r²SCAN run on Ga2AlSb3 (#22) finished: atomic volume = 23.5 Å³ per atom
SevenNet-0 (machine-learned potential) run on LaYIr4 (#216) finished: longitudinal acoustic velocity (polycrystalline average) = 3.916 km/s, S-wave velocity of the polycrystalline material = 1.519 km/s, Debye temperature from elastic constants = 192.6 K
LDA run on TiNbV4 (F-43m) finished: calculated band gap = 0.00 eV
r²SCAN run on NbVB2 (Amm2) finished: density of states N(E) averaged over approximately EF ± 0.2 eV = 0.278 states/eV per atom, mean Fermi velocity ⟨vF⟩ = 4.433 10⁵ m/s, direction-averaged Drude plasma frequency = 4.174 eV, directionally averaged resistivity–mean free path product = 14.42 10⁻¹⁶ Ω m²